First-principles data

* TiGeO4 in Pmn21: PBEsol cell volume per atom 10 Å3/atom
* theta-alumina, ε = +1.6% along [010], all other strain components zero: rigid-ion Morse (force field) energy relative to the unstrained structure 2.681 meV atom⁻¹, applied uniaxial stress (σ > 0 for tension) 5.896 GPa
* GaB4P5 in Cm: PET-OMAD-S (machine-learned potential) minimum optical phonon frequency ω_min at the Γ point (imaginary modes negative) 116.0 cm-1
* hexagonal NbMo2N3 in P-6m2: SCAN near-Fermi-level density of states (DOS, window half-width ≈ 0.4 eV) 0.420 states/eV per atom
* antimony selenide (Sb2Se3), two-dimensional (2D) nanosheet: PW91 VBM depth below vacuum 5.1 eV
* monoclinic MoTiSe3Te in P21/m, uniaxial [100] strain of +0.5%: LDA cell volume per atom 21 Å3/atom
* HfMoO5 in C2/m, -2.4% uniaxial strain along [100]: PBE cell volume per atom 15 Å3/atom
* monoclinic silica (SiO2) in C2/c, -0.8% isotropic strain within the (010) plane: HSE06 calculated VBM–CBM gap 7.4 eV [measured: unstrained SiO2 (quartz, P3121): band gap 9.0 eV (approximate)]
* rhombohedral Pb3Si3N8 in R3: PET-MAD-S 1.6 (machine-learned potential) minimum optical phonon frequency ω_min at the Γ point (imaginary modes negative) 64.14 cm-1
* HfO2 in Pca21: r2SCAN calculated VBM–CBM gap 4.8 eV [measured: HfO2 (monoclinic, P21/c): band gap 5.7 eV]
* tetragonal RbLiMgF4 in P4/mmm, pressure: 4 GPa: WC (remark: doubtful) hole effective mass mh* harmonically averaged over directions 3.327 m0
* CdMnSeTe in R3m, +2% uniaxial strain along [0001], other dimensions held: PBEsol (remark: not the ground state) avg. NN distance rNN 2.640 angstrom, minimum distance from Se to its nearest neighbors 2.595 angstrom, distance from Se to its farthest first-shell neighbor 2.652 angstrom
* SiMoN2H4 in Amm2: GLLB-SC calculated VBM–CBM gap 2.5 eV
* monoclinic Fe7Co4Ni3 in Pm: PBEsol ΔEf 0.0 eV/atom
* tetragonal LaYAl2O6 in I-42m, +2% isotropic strain within the (100) plane: PET-OMAD-S (machine-learned potential) energy relative to the unstrained structure 9.967 meV atom⁻¹, mean in-plane normal stress in the tension-positive convention 7.404 GPa
* D022 niobium trialuminide, +2.25% isotropic strain within the (001) plane: LDA (remark: without LO-TO splitting) top zone-centre optical mode 330 cm-1